First-principles data

At the DFT-r2SCAN level, La3Ge5 (Cmcm) shows an average formation energy E_f for a vacancy set of 0.52 eV. According to DFT-r2SCAN, Ca5Mg4Ge4 (I4/m) has an average formation energy E_f for a vacancy set of 1.17 eV. According to DFT-r2SCAN, Ho5Sc3Ir2Al2 (F-43m) has an average formation energy E_f for a vacancy set of 1.94 eV. According to DFT-r2SCAN, CaAg5Al7 (Imm2) has an average formation energy E_f for a vacancy set of 0.64 eV. At the DFT-r2SCAN level, alpha-ThSi2-type lanthanum disilicide (I4_1/amd) shows an average formation energy E_f for a vacancy set of 0.81 eV. At the DFT-r2SCAN level, VRu3Ir2 (P-62m) shows an average formation energy E_f for a vacancy set of 2.86 eV. According to DFT-r2SCAN, Zr3NbMoMnGe3 (Pmn2_1) has an average formation energy E_f for a vacancy set of 2.44 eV. According to DFT-r2SCAN, FeRu2Al3 (Cmmm) has an average formation energy E_f for a vacancy set of 1.50 eV. According to DFT-r2SCAN, HfNi4Zn (F-43m) has an average formation energy E_f for a vacancy set of 1.64 eV. At the DFT-r2SCAN level, Sc2NiSi2 (C2/m) shows an average formation energy E_f for a vacancy set of 2.05 eV. At the DFT-r2SCAN level, Ho2ScRu2Si3 (C2/m) shows an average formation energy E_f for a vacancy set of 2.47 eV. According to DFT-r2SCAN, Nb2MnFeSi2 (P21/m) has an average formation energy E_f for a vacancy set of 2.44 eV. At the DFT-r2SCAN level, NbCoAl (Pnma) shows an average formation energy E_f for a vacancy set of 2.71 eV. According to DFT-r2SCAN, SrCaLaCu2ZnSi3 (Ama2) has an average formation energy E_f for a vacancy set of 2.01 eV. According to DFT-r2SCAN, Nd3Ni6Si2 (Im-3m) has an average formation energy E_f for a vacancy set of 1.33 eV. At the DFT-r2SCAN level, TiFeCo (Imma) shows an average formation energy E_f for a vacancy set of 2.08 eV.